Simulation summary

C6H11N2O4P in C2221 was studied in r2SCAN+rVV10, where its electron m* (∥ a) equals 4.6 mₑ, its electron mass parallel to the b-axis equals 5.2 mₑ and its electron effective mass along c equals 8.7 mₑ. rhombohedral CrF3·3H2O in #160 was studied in r2SCAN+U+rVV10, where its conduction-band effective mass parallel to the ab plane equals 4.1 mₑ and its electron effective mass along c equals 6.0 mₑ. monoclinic Sr2Ag2USe5 in #12 was studied in r2SCAN+rVV10, where its electron mass parallel to the b-axis equals 2.4 mₑ. orthorhombic Rb2AgMgCl5 in #36 was studied in r2SCAN+rVV10, where its electron m* (∥ a) equals 0.46 mₑ, its electron effective mass along c equals 0.47 mₑ and its electron mass parallel to the b-axis equals 0.57 mₑ. K2ZnTiSe4 in I-4 was studied in r2SCAN+rVV10, where its conduction-band effective mass parallel to the ab plane equals 1.0 mₑ and its electron effective mass along c equals 1.0 mₑ. Within r2SCAN meta-GGA, Rb2CuAuO4 in Amm2 is found to have an electron m* (∥ a) of 0.96 mₑ, an electron effective mass along c of 4.1 mₑ and an electron mass parallel to the b-axis of 6.1 mₑ. Fe2P2O7 in P-1 was studied in r2SCAN+U, where its electron effective mass at 38° from the normal to the bc plane equals 11 mₑ and its me* (37° from [001]) equals 27 mₑ. triclinic Ag5(BF4)2F4 in #2 was studied in r2SCAN meta-GGA, where its electron effective mass at 7° from the b axis equals 49 mₑ. Within r2SCAN meta-GGA, orthorhombic In2WO6 in #19 is found to have an electron mass parallel to the b-axis of 1.9 mₑ, an electron m* (∥ a) of 2.1 mₑ and an electron effective mass along c of 5.9 mₑ. Within r2SCAN meta-GGA, trigonal TlPbGaF6 in #149 is found to have a conduction-band effective mass parallel to the ab plane of 6.0 mₑ and an electron effective mass along c of 0.88 mₑ. monoclinic TlBaAsS4 in #11 was studied in r2SCAN+rVV10, where its me* at 5° from [10−1] equals 0.43 mₑ, its electron mass parallel to the b-axis equals 0.51 mₑ and its me* at 21° from [101] equals 1.0 mₑ. Na2AgNbSe4 in I-42m was studied in r2SCAN meta-GGA, where its conduction-band effective mass parallel to the ab plane equals 1.9 mₑ and its electron effective mass along c equals 1.2 mₑ. Within r2SCAN meta-GGA, tetragonal AgBS2O8 in #130 is found to have a conduction-band effective mass parallel to the ab plane of 0.68 mₑ and an electron effective mass along c of 0.79 mₑ. Within r2SCAN meta-GGA, monoclinic NaRhF6 in #12 is found to have an electron effective mass along a direction 4° from [100] of 5.9 mₑ, an electron mass parallel to the b-axis of 10 mₑ and a me* (4° from c*) of 30 mₑ. Within r2SCAN+rVV10, triclinic C11H13NO4 in #2 is found to have an electron effective mass along a direction 2° from [100] of 2.6 mₑ, an electron effective mass at 16° from the b axis of 3.2 mₑ and an out-of-plane (⊥ ab) electron effective mass m* of 50 mₑ. Within r2SCAN+rVV10, C4H12N18O4Zn in P21/c is found to have an electron effective mass along c of 4.7 mₑ and an electron mass parallel to the b-axis of 12 mₑ. KBaPdF6 in Cm was studied in r2SCAN meta-GGA, where its electron mass parallel to the b-axis equals 2.0 mₑ and its electron m* (∥ a) equals 12 mₑ. Within r2SCAN+rVV10, rhombohedral SrTl2Po2 in #166 is found to have a conduction-band effective mass parallel to the ab plane of 0.27 mₑ and an electron effective mass along c of 0.48 mₑ. tetragonal Ac2ZnCrO6 in #123 was studied in r2SCAN+U, where its conduction-band effective mass parallel to the ab plane equals 2.3 mₑ. tetragonal Ba5BiSbO2 in #123 was studied in r2SCAN+rVV10, where its conduction-band effective mass parallel to the ab plane equals 0.49 mₑ and its electron effective mass along c equals 0.14 mₑ. triclinic C10H8Cl2CuN2 in #2 was studied in r2SCAN+rVV10, where its electron effective mass at 19° from the normal to the ac plane equals 5.2 mₑ and its me* at 12° from [1−11] equals 15 mₑ. LaP2 in Cc was studied in r2SCAN meta-GGA, where its electron effective mass along a direction 14° from [100] equals 0.49 mₑ, its me* (14° from c*) equals 0.59 mₑ and its electron mass parallel to the b-axis equals 1.1 mₑ. orthorhombic ordered FeTe0.25Se0.75 in #38 was studied in r2SCAN+rVV10, where its electron m* (∥ a) equals 2.3 mₑ, its electron mass parallel to the b-axis equals 2.4 mₑ and its electron effective mass along c equals 15 mₑ. monoclinic C13H19AlCl2N2 in #15 was studied in r2SCAN+rVV10, where its effective electron mass m*e (∥ [101]) equals 9.5 mₑ and its electron mass parallel to the b-axis equals 20 mₑ.